r²SCAN gives Y₁₂Pd₂Pb₃ in I4/mmm, tetragonal a density of 6.39 g/cm³, an energy above competing phases of 108 meV/atom, a cohesive energy of 4.36 eV/atom and a states at Fermi level of 0.71 per eV per atom.
r²SCAN predicts that Na2Ni(SO4)F2 in C2/m has a density of 3.20 g/cm³, an energy above competing phases of 42 meV/atom and a cohesive energy of 4.31 eV/atom.
r²SCAN gives Li₃Sc₂Nb₂C₃ in P-3m1, trigonal a density of 3.37 g/cm³, a cohesive energy of 5.32 eV/atom and a states at Fermi level of 0.33 per eV per atom.
r²SCAN predicts that ReMnAl₄ in P4/mmm, tetragonal has a density of 6.71 g/cm³, an energy above competing phases of 107 meV/atom, a cohesive energy of 4.44 eV/atom and a states at Fermi level of 0.48 per eV per atom.
r2SCAN+rVV10 gives MoOCl2 in C2/m a density of 4.00 g/cm³, an energy above competing phases of -15 meV/atom, a cohesive energy of 4.44 eV/atom and a states at Fermi level of 0.41 per eV per atom. Measurements on it find a density of 3.9 g/cm³ (monoclinic).
GGA-PBE gives fcc YH₃ a density of 4.44 g/cm³, a cohesive energy of 3.29 eV/atom and a states at Fermi level of 0.09 per eV per atom. Experiment gives YH3 (hexagonal close-packed) a density of 3.946 g/cm³ (X-ray density).
r²SCAN gives La₃Ir₂Pt in R-3c, rhombohedral a density of 10.75 g/cm³, a cohesive energy of 6.25 eV/atom and a states at Fermi level of 0.672 per eV per atom.
r²SCAN gives CaLaMn₂Si₂ in P4mm, tetragonal a density of 4.46 g/cm³, an energy above competing phases of 18 meV/atom, a cohesive energy of 4.18 eV/atom and a states at Fermi level of 0.51 per eV per atom.